Cl-covered Pd(100) at a coverage of 6.6 Cl atoms/nm², starting from the clean surface, removal of one surface atom as PdCl2(g), 1.21 nm² surface cell by r2SCAN+rVV10 (remark: not checked against measurements; an upper bound; its electronic state is in doubt; r2SCAN+rVV10's magnetism here may be an artefact) → energy cost of removal at the easiest site found, with any ligands abstracted from the surface 5.00 eV
H-passivated Ge(110) slab, one H per top Ge atom, with 2.2 HCl per square nanometre adsorbed on it, removal of one surface atom as GeCl2(g), 1.36 nm² surface cell by RPBE//r2SCAN+rVV10 (remark: not checked against measurements; a rebuilt layer, which a real surface needn't reach; an upper bound) → energy cost of removal at the easiest site found, with any ligands abstracted from the surface 1.69 eV